Computed values

Q: What does r2SCAN with half a core hole give for an O atom (of a hydroxyl; neighbours Ga at 1.84 Å (which has 4 O), In at 2.12 Å (5 O); H at 1.042 Å; 1.04 Å from the defect) at interstitial H (charge +1; as a hydroxyl; nearest metals Ga at 2.3 Å, In at 2.7 Å, In at 2.8 Å, Ga at 2.8 Å and In at 3.0 Å) in amorphous InGaZnO4 (1 eV broadening, energy scale calibrated to ZnO's measured peak) (remark: not checked against measurements; a learned potential made the glass)?
A: The O K-edge XAS peak cross-section (1st of 2 peaks) is 0.94 Mb and the peak absorption cross section at the oxygen K edge (2nd peak out of 2) is 1.47 Mb.